Computed values

BaAuGe (space group P2$_1$3, no. 198) by MS-B86bl => near-Fermi-level density of states (DOS, window half-width ≈ 0.4 eV) 0.470 states/eV per atom
Ta$_3$MoSi$_2$C$_6$ (space group P3m1, no. 156), N substitutional on C (N$_{\mathrm{C}}$) (site 5 of 6), 1 out of 24 by GGA-PBEsol => near-Fermi-level density of states (DOS, window half-width ≈ 0.4 eV) 0.393 states/eV per atom
Sr$_2$PtCu$_3$Ge$_4$ (space group C222, no. 21) by r²SCAN => near-Fermi-level density of states (DOS, window half-width ≈ 0.4 eV) 0.411 states/eV per atom
Fe$_3$Pt$_4$In (space group Pmmm, no. 47) by r2SCAN+rVV10 => near-Fermi-level density of states (DOS, window half-width ≈ 0.4 eV) 0.566 states/eV per atom, spin polarization near the Fermi level -54.87 %, max. atomic spin moment m$_s$ 3.337 Bohr magnetons
Si3GeSn2 (space group P3m1), neutral Si-on-Sn antisite (site 4 of 4), 36-atom cell by HSE => near-Fermi-level density of states (DOS, window half-width ≈ 0.4 eV) 0.137 states/eV per atom
MoCrC$_2$ (space group P-3m1, no. 164) by MS-PBEl => near-Fermi-level density of states (DOS, window half-width ≈ 0.4 eV) 0.470 states/eV per atom
discandium carbide (Sc$_2$C) (space group P-3m1, no. 164), Ge substitutional on C (Ge$_{\mathrm{C}}$), 5.56% Ge doping by r²SCAN => near-Fermi-level density of states (DOS, window half-width ≈ 0.4 eV) 0.756 states/eV per atom
Pt$_4$Cu$_2$Al$_9$ (space group P-1, no. 2), Mn substitutional on Cu (Mn$_{\mathrm{Cu}}$), 1 out of 4 by r2SCAN+rVV10 => near-Fermi-level density of states (DOS, window half-width ≈ 0.4 eV) 0.237 states/eV per atom
Ba$_3$Ir$_4$Ge$_{16}$ (space group Fmmm, no. 69), Ca substitutional on Ba (Ca$_{\mathrm{Ba}}$) (18-fold site), 1 out of 6 by GGA-PBEsol => near-Fermi-level density of states (DOS, window half-width ≈ 0.4 eV) 0.435 states/eV per atom
BaSnGe (space group P2/c) by GGA-PBEsol => near-Fermi-level density of states (DOS, window half-width ≈ 0.4 eV) 0.212 states/eV per atom
WTiSiGe3 (space group C2), neutral Ge vacancy (next to 7 Ge, 2 Si, 2 Ti and 3 W), 36-atom cell by r²SCAN => near-Fermi-level density of states (DOS, window half-width ≈ 0.4 eV) 0.361 states/eV per atom
Ti$_4$Rh$_3$ (space group R-3, no. 148), neutral Rh-on-Ti antisite defect (Rh$_{\mathrm{Ti}}$) (next to 7 Rh and 1 Ti), 28-atom supercell by HSE12s => near-Fermi-level density of states (DOS, window half-width ≈ 0.4 eV) 0.677 states/eV per atom
Ba$_2$Pd$_5$B$_4$ (space group C2/m, no. 12), Cl substitutional on B (Cl$_{\mathrm{B}}$) (9-fold site), 1 out of 12 by r²SCAN => near-Fermi-level density of states (DOS, window half-width ≈ 0.4 eV) 0.262 states/eV per atom
Pt2Se3Te (space group Pm), Br substituting for Te, 1 in 4 by r2SCAN+D3(BJ) => near-Fermi-level density of states (DOS, window half-width ≈ 0.4 eV) 0.327 states/eV per atom
Ti$_4$ZnN$_3$ (space group P6$_3$/mmc, no. 194), Bi substitutional on Ti (Bi$_{\mathrm{Ti}}$) (6-fold site), 3.12% Bi doping by r2SCAN+SOC => near-Fermi-level density of states (DOS, window half-width ≈ 0.4 eV) 0.456 states/eV per atom
MoPd5CuAg (space group Fmm2) by optB86b-vdW => near-Fermi-level density of states (DOS, window half-width ≈ 0.4 eV) 0.774 states/eV per atom
CaZnSn (space group F-43m, no. 216), Ga substitutional on Sn (Ga$_{\mathrm{Sn}}$), 1 out of 8 by r2SCAN+SOC => near-Fermi-level density of states (DOS, window half-width ≈ 0.4 eV) 0.165 states/eV per atom
HfZrTiN$_3$ (space group P2/m, no. 10), neutral vacancy on the Ti sublattice (V$_{\mathrm{Ti}}$) (site 1 of 2), 24-atom supercell by LDA => near-Fermi-level density of states (DOS, window half-width ≈ 0.4 eV) 0.310 states/eV per atom
TaMo$_3$S$_6$Se$_2$ (space group P-6m2, no. 187) by HSE03 => near-Fermi-level density of states (DOS, window half-width ≈ 0.4 eV) 0.160 states/eV per atom
Ag$_7$Cu$_2$In$_3$ (space group Pm, no. 6), Cd substitutional on In (Cd$_{\mathrm{In}}$) (12-fold site), 1 out of 9 by HSE => near-Fermi-level density of states (DOS, window half-width ≈ 0.4 eV) 0.252 states/eV per atom
SrMgInAl$_2$ (space group Imm2, no. 44) by HSE => near-Fermi-level density of states (DOS, window half-width ≈ 0.4 eV) 0.219 states/eV per atom
Ti$_6$Ir$_7$Al$_{16}$ (space group Fm-3m, no. 225), In substitutional on Ir (In$_{\mathrm{Ir}}$) (site 2 of 2), 1 out of 7 by HISS => near-Fermi-level density of states (DOS, window half-width ≈ 0.4 eV) 0.185 states/eV per atom
MnCo$_2$Al (space group Fm-3m, no. 225), Ni substitutional on Co (Ni$_{\mathrm{Co}}$), 6.25% Ni doping by GGA-PBEsol => near-Fermi-level density of states (DOS, window half-width ≈ 0.4 eV) 0.607 states/eV per atom, spin polarization near the Fermi level 67.58 %, net spin magnetization integrated over the cell 33.03 Bohr magnetons, max. atomic spin moment m$_s$ 2.662 Bohr magnetons
MoRu$_2$Si (space group P4/mmm, no. 123), neutral Mo-on-Si antisite defect (Mo$_{\mathrm{Si}}$), 32-atom supercell by r²SCAN => near-Fermi-level density of states (DOS, window half-width ≈ 0.4 eV) 0.540 states/eV per atom
AgGa$_2$Al$_5$ (space group C2/m, no. 12) by r2SCAN+D4+SOC => near-Fermi-level density of states (DOS, window half-width ≈ 0.4 eV) 0.327 states/eV per atom
Y$_8$CN$_3$ (space group R-3m, no. 166) by HSE12s => near-Fermi-level density of states (DOS, window half-width ≈ 0.4 eV) 0.545 states/eV per atom
SnGe3 (space group C2/m), neutral Ge vacancy (site 3 of 6), 32-atom cell by GGA-PBEsol (remark: doubtful: it relaxed to a cell whose proportions differ from the given one's by over 8%) => near-Fermi-level density of states (DOS, window half-width ≈ 0.4 eV) 0.233 states/eV per atom
HfZrCN (space group P3m1, no. 156) by GGA-PBEsol => near-Fermi-level density of states (DOS, window half-width ≈ 0.4 eV) 0.233 states/eV per atom, VRH shear modulus G 185.2 GPa, Hill-averaged Young's modulus 447.6 GPa, single-crystal elastic constant C11 496.6 GPa, single-crystal elastic constant C12 129.3 GPa, single-crystal elastic constant C13 145.1 GPa
La$_4$InGe (space group P2$_1$/m, no. 11), Ba substitutional on La (Ba$_{\mathrm{La}}$) (next to 2 Ge and 1 In), 1 out of 16 by GGA-PBEsol => near-Fermi-level density of states (DOS, window half-width ≈ 0.4 eV) 1.127 states/eV per atom
Ba$_2$MgZn$_3$Si$_4$ (space group P-4m2, no. 115) by r²SCAN => near-Fermi-level density of states (DOS, window half-width ≈ 0.4 eV) 0.239 states/eV per atom
NbRh$_2$Cu (space group P4/mmm, no. 123) by HSEsol => near-Fermi-level density of states (DOS, window half-width ≈ 0.4 eV) 0.208 states/eV per atom
Sc$_2$Pd$_2$Sn (space group P4/mbm, no. 127), Ga substitutional on Sn (Ga$_{\mathrm{Sn}}$), 1 out of 6 by GGA-PBEsol => near-Fermi-level density of states (DOS, window half-width ≈ 0.4 eV) 0.577 states/eV per atom